Computed values

1. Ag2CdSiS2Se2(110) (Fmm2, No. 42), 11.3 Å film: PBEsol+D3 electron affinity χ 4.90 eV
2. LaRuIn5 (P4/mmm, No. 123), neutral In_Ru, 28-atom cell: r²SCAN DOS near EF (about ±0.4 eV) 0.406 states/eV per atom
3. Sr2Pd3GaGe4 (C222, No. 21): r²SCAN DOS near EF (about ±0.4 eV) 0.397 states/eV per atom
4. Mg2Y6C(001) (C2/m, No. 12), 17.1 Å film: PBEsol average nearest-neighbour interatomic distance 2.592 Å, slab thickness between the outermost nuclei 14.58 Å, minimum nearest-neighbour distance 2.381 Å
5. Pd3Te2 (Cmcm), (110) surface, 14.8 Å film: r²SCAN γ_surf 0.71 J m⁻²
6. Y5Pd2Ag (Fmmm, No. 69), neutral V_Ag, 32-atom cell, from the pure elements: r²SCAN E_form 1.60 eV
7. CsUZrTe5 (Pmma, No. 51), neutral V_U, 32-atom cell, from the pure elements: LDA (remark: doubtful: it includes the strain energy of another functional's geometry) E_form 2.68 eV
8. Pt6PdNi (P4/mmm), neutral Pt vacancy (next to 4 Ni and 8 Pt), 32-atom cell: BEEF-vdW DOS near EF (about ±0.4 eV) 1.368 states/eV per atom, near-EF spin polarization -19.55 %, total magnetic moment per cell 7.737 μB, largest on-site spin moment 0.867 μB
9. CaNbPd6 (P4/mmm, No. 123), La_Ca, 1 in 4: r²SCAN+SOC (remark: doubtful) ΔE_sub -0.90 eV
10. LaVO4(001) (I41/a, No. 88), 8.9 Å film: LDA electron affinity χ 4.14 eV
11. Pd7Ag6 (R-3m, No. 166): HSE06 (remark: doubtful) DOS near EF (about ±0.4 eV) 0.367 states/eV per atom
12. ordered Hf0.2Zr0.8C (C2/m, No. 12), neutral V_Zr (site 2 of 2), 30-atom cell: r²SCAN DOS near EF (about ±0.4 eV) 0.318 states/eV per atom
13. Cd3SeTe2 (P63mc): HISS theoretical widest band gap in the vicinity of the Fermi level 1.457 eV, theoretical energy gap between occupied and unoccupied states 1.457 eV
14. D022 TaAl3 (I4/mmm, No. 139): LDA DOS near EF (about ±0.4 eV) 0.193 states/eV per atom
15. NiCu3Al (Cm, No. 8): PBEsol+DMFT largest long-lived d-shell local moment in the paramagnetic state 0.245 μB, largest instantaneous d-shell magnetic moment 1.010 μB, quasiparticle mass enhancement factor m*/mb 1.666
16. BaIr2O6 (P-31m, No. 162), neutral V_Ir, 27-atom cell, from the pure elements: MACE-MPA-0 (machine-learned potential) E_form 3.53 eV